{"formula": "tetragonal InS2Sb", "sg": "P4/mmm", "xc": "MACE-MPA-0 (machine-learned potential)", "VRH shear modulus G [GPa]": 11.93, "modulus of elasticity (Hill average) [GPa]": 33.44, "C11 [GPa]": 73.43, "C12 [GPa]": 68.28, "C13 [GPa]": 27.69, "C33 [GPa]": 115.6}
{"formula": "monoclinic ordered Mg0.5Hg0.5MnS0.5Te1.5", "sg": "Pm", "xc": "PET-OMat-S (machine-learned potential)", "remark": "not the ground state", "VRH shear modulus G [GPa]": 12.23, "modulus of elasticity (Hill average) [GPa]": 33.02, "Poisson's ratio from the Hill-averaged bulk and shear moduli": 0.350, "longitudinal sound velocity v_l (polycrystalline) [km s⁻¹]": 3.252, "polycrystalline transverse sound velocity [km s⁻¹]": 1.562, "elastic Debye temperature θ_D [K]": 166.4}
{"formula": "cubic Cl6Cs2Np", "sg": "Fm-3m", "xc": "DFT-r2SCAN", "remark": "doubtful", "VRH shear modulus G [GPa]": 5.51, "modulus of elasticity (Hill average) [GPa]": 14.17, "C11 [GPa]": 16.53, "C12 [GPa]": 8.19, "C44 [GPa]": 6.65, "Poisson's ratio from the Hill-averaged bulk and shear moduli": 0.285}
{"formula": "trigonal F6Fe2Pb", "sg": "P-31m", "xc": "SevenNet-l3i5 (machine-learned potential)", "remark": "doubtful: it relaxed to a cell whose proportions differ from the given one's by over 8%", "VRH shear modulus G [GPa]": 17.00, "modulus of elasticity (Hill average) [GPa]": 46.61, "C11 [GPa]": 87.35, "C12 [GPa]": 55.76, "C13 [GPa]": 50.66, "C33 [GPa]": 64.54}
{"formula": "monoclinic Ga2SSeTe", "sg": "Pm", "xc": "PET-OMat-S+D3(BJ) (machine-learned potential)", "VRH shear modulus G [GPa]": 10.13, "modulus of elasticity (Hill average) [GPa]": 27.41, "Poisson's ratio from the Hill-averaged bulk and shear moduli": 0.353, "longitudinal sound velocity v_l (polycrystalline) [km s⁻¹]": 2.941, "polycrystalline transverse sound velocity [km s⁻¹]": 1.402, "elastic Debye temperature θ_D [K]": 161.9}
{"formula": "rhombohedral ordered PbGe0.2Sn0.8", "sg": "R3m", "xc": "PET-MAD-S 1.6 (machine-learned potential)", "VRH shear modulus G [GPa]": 15.00, "modulus of elasticity (Hill average) [GPa]": 39.72, "C11 [GPa]": 60.77, "C12 [GPa]": 28.10, "C13 [GPa]": 24.41, "C33 [GPa]": 64.13}
{"formula": "orthorhombic RuW", "sg": "Pmma", "xc": "PET-OMat-S (machine-learned potential)", "VRH shear modulus G [GPa]": 76.82, "modulus of elasticity (Hill average) [GPa]": 211.2, "Poisson's ratio from the Hill-averaged bulk and shear moduli": 0.375, "longitudinal sound velocity v_l (polycrystalline) [km s⁻¹]": 4.938, "polycrystalline transverse sound velocity [km s⁻¹]": 2.208, "elastic Debye temperature θ_D [K]": 300.6}
{"formula": "monoclinic As3F3In2Sc2", "sg": "C2", "xc": "PET-MAD-S 1.6+D3(BJ) (machine-learned potential)", "VRH shear modulus G [GPa]": 16.87, "modulus of elasticity (Hill average) [GPa]": 45.16, "Poisson's ratio from the Hill-averaged bulk and shear moduli": 0.339, "longitudinal sound velocity v_l (polycrystalline) [km s⁻¹]": 3.867, "polycrystalline transverse sound velocity [km s⁻¹]": 1.910, "elastic Debye temperature θ_D [K]": 229.2}
{"formula": "tetragonal MnNi4Pt4", "sg": "I4/mmm", "xc": "PET-OMat-S (machine-learned potential)", "VRH shear modulus G [GPa]": 72.99, "modulus of elasticity (Hill average) [GPa]": 193.1, "C11 [GPa]": 291.5, "C12 [GPa]": 104.0, "C13 [GPa]": 151.2, "C33 [GPa]": 241.3}
{"formula": "tetragonal PbY2", "sg": "P4/nmm", "case": "lattice fixed to that of Y2Sb", "xc": "DFT-PBEsol", "VRH shear modulus G [GPa]": 40.21, "modulus of elasticity (Hill average) [GPa]": 101.8, "C11 [GPa]": 107.6, "C12 [GPa]": 59.34, "C13 [GPa]": 40.06, "C33 [GPa]": 160.3}
{"formula": "cubic ordered RbMg0.5Hg0.5F3", "sg": "Fm-3m", "xc": "PBEsol+D3", "VRH shear modulus G [GPa]": 25.98, "modulus of elasticity (Hill average) [GPa]": 68.85, "C11 [GPa]": 109.8, "C12 [GPa]": 43.54, "C44 [GPa]": 22.07}
{"formula": "trigonal Ge3NiPt2Ti3", "sg": "P3m1", "xc": "PET-OMat-S+D3(BJ) (machine-learned potential)", "VRH shear modulus G [GPa]": 66.48, "modulus of elasticity (Hill average) [GPa]": 174.9, "C11 [GPa]": 251.9, "C12 [GPa]": 115.2, "C13 [GPa]": 104.3, "C33 [GPa]": 272.1}
{"formula": "tetragonal HfIr8", "sg": "I4/mmm", "xc": "MACE-MPA-0 (machine-learned potential)", "VRH shear modulus G [GPa]": 171.8, "modulus of elasticity (Hill average) [GPa]": 441.7, "C11 [GPa]": 592.7, "C12 [GPa]": 193.4, "C13 [GPa]": 251.1, "C33 [GPa]": 513.6}
{"formula": "triclinic C6Cl8O4", "sg": "P-1", "xc": "SevenNet-0+D3(BJ) (machine-learned potential)", "remark": "doubtful: it relaxed to a cell whose proportions differ from the given one's by over 8%", "VRH shear modulus G [GPa]": 2.64, "modulus of elasticity (Hill average) [GPa]": 6.80, "Poisson's ratio from the Hill-averaged bulk and shear moduli": 0.289}
{"formula": "IrPd3", "sg": "Pm-3m", "xc": "SOGGA", "VRH shear modulus G [GPa]": 103.2, "modulus of elasticity (Hill average) [GPa]": 273.4, "C11 [GPa]": 348.1, "C12 [GPa]": 216.8, "C44 [GPa]": 139.7, "Poisson's ratio from the Hill-averaged bulk and shear moduli": 0.325}
{"formula": "tetragonal Ga3HgIr4", "sg": "P4/mmm", "xc": "PET-MAD-S 1.6 (machine-learned potential)", "VRH shear modulus G [GPa]": 63.37, "modulus of elasticity (Hill average) [GPa]": 172.2, "C11 [GPa]": 287.1, "C12 [GPa]": 152.9, "C13 [GPa]": 174.4, "C33 [GPa]": 254.2}